Calculated properties

r2SCAN+rVV10 gives Mo(110) on NaTaO3(001) (orthorhombic perovskite structure) (remark: this method failed a lab check: a work of adhesion's change between two substrates) an ideal work of separation (W_sep) of 1.87 J/m², a work of adhesion (capped at twice the metal surface energy) of 1.87 J/m² and a contact angle of 116 degrees. r2SCAN+rVV10 gives Ho2O2Se (0001) on an ε-GaSe (0001) substrate a separation work of 0.471 J/m², a shortest film–substrate distance of 3.23 Å and an interface dipole of 0.519 eV. r2SCAN+rVV10 gives Mo3Si (100) on a V2AlC (0001) substrate a separation work of 5.16 J/m², a shortest film–substrate distance of 2.52 Å and a work function difference (film minus the substrate) of -0.212 eV. r2SCAN+rVV10 predicts that P-421m BaSe3(100) on P-3m1 Ag2BaS2(0001) has a separation work of 0.536 J/m², a shortest film–substrate distance of 2.68 Å and an interface dipole of -0.00595 eV. r2SCAN+rVV10 predicts that a film of Nb (110) on HfO2 (−111) (baddeleyite structure) (remark: this method failed a lab check: a work of adhesion's change between two substrates) has an ideal work of separation (W_sep) of 1.92 J/m², a work of adhesion (capped at twice the metal surface energy) of 1.92 J/m² and a contact angle of 103 degrees. r2SCAN+rVV10 predicts that Pa-3 RuTe2(100) on Fd-3m Si(110), fit 2 has a separation work of 1.95 J/m², a shortest film–substrate distance of 2.41 Å and an interface dipole of -0.677 eV. r2SCAN+rVV10 predicts that F-43m SiGe(110) on Fm-3m Ar(111), fit 2 has a separation work of 0.0700 J/m², a shortest film–substrate distance of 3.67 Å and an interface dipole of 0.513 eV. r2SCAN+rVV10 predicts that MgRh2O4 (100) on a MgS (100) substrate has a separation work of 1.61 J/m², a shortest film–substrate distance of 1.92 Å and an interface dipole of 0.995 eV. r2SCAN+rVV10 predicts that Li (110) on a Nb2B3 (010) substrate, lattice match 3 has a separation work of 2.04 J/m², a shortest film–substrate distance of 2.37 Å and a work function difference (film minus the substrate) of -0.890 eV. r2SCAN+rVV10 gives BiOF (001) on a Lu2O3 (100) substrate a separation work of 1.01 J/m², a shortest film–substrate distance of 2.14 Å and an interface dipole of -0.301 eV. r2SCAN+rVV10 predicts that I4/mmm TiGa3(112) on Immm Nb3B4(001) has a separation work of 3.71 J/m², a shortest film–substrate distance of 2.66 Å and a work function difference (film minus the substrate) of 0.163 eV. r2SCAN+rVV10 predicts that AlInAs2 (100) [zincblende (110)] on a MoSe2 (0001) substrate, lattice match 2 has a separation work of 0.275 J/m², a shortest film–substrate distance of 3.44 Å and an interface dipole of 0.00367 eV.